DFT results

| crystal | system | functional | shortest bond from adsorbate N to surface Mo [Å] |
|---|---|---|---|
| N* on Mo(110) with 2.7 pre-adsorbed CH₂CHCH₂* per nm² | cell cross-section 1.12 nm^2 | rev-vdW-DF2 | 1.96 |